Simulation summary

formula	space group	method	result
NbSe2S	P21/m, monoclinic	r2SCAN+rVV10	shortest Se–Se distance 2.49 angstrom; NN Nb–S separation 2.52 angstrom
Ti2CrPt	P4/mmm, tetragonal	r2SCAN meta-GGA	NN Ti–Cr separation 2.62 angstrom; NN Ti–Pt separation 2.73 angstrom